Calculated properties

Compound  Theory  Shortest distance to an Nb atom at the most stable adsorption site [Å]  h_ad at the global-minimum site (zero at the clean surface's outermost atom) [Å]  net Bader charge at the lowest-energy adsorption site [e]  Adatom local spin magnetic moment, magnitude, by Hirshfeld analysis at the energetically most favourable site [μB]
a single Al adatom on Nb(110)  r²SCAN+rVV10  2.62  1.90  0.04  0.00